DFT results

## TiTaNi2Al3Si [Pmm2]
MACE-MPA-0 (machine-learned potential) results
V/N: 14.1 Å³/atom

## LaPdGeN [P4/nmm]
r2SCAN meta-GGA results
V/N: 17.6 Å³/atom

## CdMgHg2S3Se [Pm]
GGA-PBEsol results
V/N: 25.4 Å³/atom

## Sc4Mo4B5C [P1]
PET-OMAD-S (machine-learned potential) results
V/N: 13.7 Å³/atom

## Ga3BN2P2 [P3m1]
r2SCAN meta-GGA results
V/N: 13.6 Å³/atom

## TaAu5 [C2/m]
EAM (force field) results
remark: doubtful: it relaxed to a cell whose proportions differ from the given one's by over 8%
V/N: 17.4 Å³/atom

## BaCaZn [C2/m]
r2SCAN meta-GGA results
V/N: 38.9 Å³/atom

## BaMgO2 [P4/nmm]
GGA-PBEsol results
V/N: 14.9 Å³/atom